Calculations on a slab model of the (001) surface of In2Ag3Au4 (~8 Å thick, indexed on the ordered crystal's axes, outermost Ag replaced by Sn) with SG4 yield a DOS near EF (about ±0.2 eV) of 0.366 states/eV per atom.
Calculations on a (100) film of PtB (about 8 Å thick, with Co for the outermost Pt) with GGA-PBEsol yield a DOS near EF (about ±0.2 eV) of 0.577 states/eV per atom, a spin polarization near the Fermi level of -37.36 % and a maximum site-projected spin moment of 1.165 μB.
With GGA-PBEsol, we obtain for a (001) film of WNiSi (about 10 Å thick (on the ordered crystal's own axes)) a DOS near EF (about ±0.2 eV) of 0.602 states/eV per atom.
Calculations on the (010) face of orthorhombic NiCo4 in Immm (slab thickness = 3.5 Å) with HSE12s (remark: doubtful: the cells may be in different spin or electronic states, so their differences needn't come from the stated change) yield a DOS near EF (about ±0.2 eV) of 0.176 states/eV per atom, a spin polarization near the Fermi level of 26.78 % and a maximum site-projected spin moment of 2.398 μB.
Calculations on the (110) face of orthorhombic NiPt4Co2Fe3 in Pmm2 (slab thickness = 6.4 Å) with HSE yield a DOS near EF (about ±0.2 eV) of 0.279 states/eV per atom, a spin polarization near the Fermi level of -17.11 % and a maximum site-projected spin moment of 3.618 μB.
With HSE, we obtain for monoclinic MoSnSe4 in Cm a DOS near EF (about ±0.2 eV) of 0.326 states/eV per atom.
With HSE, we obtain for a slab model of the (10-10) surface of Al3RuNb2 (~13 Å thick, indexed on the ordered crystal's axes, outermost Al replaced by Ge) a DOS near EF (about ±0.2 eV) of 0.469 states/eV per atom.
With vdW-DF-cx, we obtain for orthorhombic IrSr2O3 in Immm a DOS near EF (about ±0.2 eV) of 0.266 states/eV per atom.
With HSEsol, we obtain for the (110) face of tetragonal ZnRh3W2 in P4/mmm (slab thickness = 3.9 Å) a DOS near EF (about ±0.2 eV) of 0.859 states/eV per atom.
With vdW-DF2, we obtain for the (11-20) face of trigonal Au2NiSb6 in P-31m (slab thickness = 13.6 Å) a DOS near EF (about ±0.2 eV) of 0.495 states/eV per atom.
With SG4, we obtain for a (110) film of Ir2CoGe4 (about 10 Å thick (on the ordered crystal's own axes), with Al for the outermost Ge) a DOS near EF (about ±0.2 eV) of 0.612 states/eV per atom.
With HSE, we obtain for the (010) face of orthorhombic MoTa3 in Immm (slab thickness = 9.2 Å) a DOS near EF (about ±0.2 eV) of 0.789 states/eV per atom.